Calculated properties

(311)-oriented HfZr2Rh3 surface (Cmcm) by r2SCAN+rVV10 => surface energy per unit area 2.01 J/m²